Computed values

formula	system	functional	remark	result
InGaZnO4 in a low-density amorphous state at 4.75 g/cm³	O atom (of a hydroxyl; neighbours Zn at 1.91 Å (which has 4 O), In at 2.26 Å (4 O); H at 0.977 Å; 0.98 Å from the defect) at interstitial H (charge -1; as a hydroxyl; nearest metals Zn at 2.3 Å, Ga at 2.3 Å, In at 2.6 Å, In at 2.8 Å and In at 2.8 Å)	HSE06 ΔSCF on r²SCAN geometries	a learned potential made the glass; it may ionize in a larger cell; metals trap two of the electrons, and in HSE06 such forms are almost never as stable as charge +1; includes a lasting rearrangement of the glass; without the cell's charged background, about 0.2 eV higher per unit of positive charge	O 1s chemical shift in binding energy, referenced to the average of all O sites in the defect-free film -0.16 eV
amorphous HfO2 between W(110) electrodes	O atom (bonded to 1 Hf at 2.04 Å and 3 W at 2.09 to 2.16 Å; 1.2 Å outside the electrode's outer plane) in a stack	LAK ΔSCF on r²SCAN geometries	atoms' shifts narrowly missed their lab check; one small model of the interface; the stack has a lower, rebuilt form; the shift's zero is unsure by a few tenths of an eV	ΔEB(O 1s) relative to the a-HfO2 average taken 3–5.5 Å from the metal electrode 0.89 eV
bare Mo(110)	O atom (in C5MoO5; bonded to C, and to Mo of the surface) of the adsorbed product of the step Mo(CO)6 → Mo(CO)5* + CO*, coverage 0.89 per nm²	r²SCAN ΔSCF on r²SCAN+rVV10 geometries	not checked against measurements; the product may have lower forms	chemical shift ΔEb of the O 1s photoelectron line against C-bonded O in Mo hexacarbonyl vapour, on adding the substrate's work function before adsorption -4.40 eV; initial-state part of the O 1s shift (relative to O bonded to C in gaseous hexacarbonylmolybdenum, after adding the adsorbate-free surface's work function) -1.26 eV; final-state (screening) part of the O 1s shift (relative to O bonded to C in gaseous hexacarbonylmolybdenum, after adding the adsorbate-free surface's work function) -3.14 eV
amorphous phase of In-Ga-Zn-O with 2:1:1 cation stoichiometry	O atom (neighbours In at 2.01 Å (which has 5 O), In at 2.12 Å (4 O), In at 2.15 Å (6 O); 3.02 Å from the defect) at an O vacancy (charge 0; the missing O was bonded to 3 In and 1 Ga; nearest metals In at 1.8 Å, Ga at 1.9 Å, In at 2.6 Å, In at 3.4 Å and In at 3.6 Å)	HSE06 ΔSCF on r²SCAN geometries	not checked against measurements; a learned potential made the glass	O 1s chemical shift in binding energy, referenced to the average of all O sites in the defect-free film -0.65 eV